Calculated properties

monoclinic W$_{3}$SeO$_{12}$ (space group C2, monoclinic) by r2SCAN -> mean atomic volume 11.0 Å³ per atom
Mo2S3Te (space group Pmc21) by r2SCAN+rVV10 -> mean atomic volume 20.0 Å³ per atom
monoclinic BaCaWO$_{3}$F$_{4}$ (space group Cc, monoclinic) by PBEsol -> mean atomic volume 14.5 Å³ per atom
tetragonal Ir$_{2}$CuZn (space group P4mm, tetragonal) by PET-OMAD-S (machine-learned potential) -> mean atomic volume 13.3 Å³ per atom
orthorhombic Ti$_{2}$TaGe$_{6}$ (space group C222, orthorhombic) by r2SCAN -> mean atomic volume 15.8 Å³ per atom
CoAsTe (space group P213) by PBEsol -> mean atomic volume 17.3 Å³ per atom
orthorhombic ZrHf$_{2}$Se (space group Cmcm, orthorhombic) by PBEsol -> mean atomic volume 19.7 Å³ per atom
tetragonal Hf$_{3}$TiCr$_{2}$Ir$_{2}$ (space group I4mm, tetragonal) by r2SCAN (remark: doubtful) -> mean atomic volume 16.4 Å³ per atom
tetragonal TiTa$_{5}$Ni$_{2}$ (space group P$\bar{4}$m2, tetragonal) by HSE12s -> mean atomic volume 15.9 Å³ per atom
trigonal Ag$_{2}$HfCl$_{6}$ (space group P$\bar{3}$1m, trigonal) by r2SCAN+D3(BJ) -> mean atomic volume 25.3 Å³ per atom
monoclinic YSeO$_{3}$F (space group P2$_{1}$/c, monoclinic) by SevenNet-0+D3(BJ) (machine-learned potential) -> mean atomic volume 13.6 Å³ per atom
rhombohedral Nb$_{2}$W$_{5}$ (space group R$\bar{3}$m, rhombohedral) by PBEsol -> mean atomic volume 16.1 Å³ per atom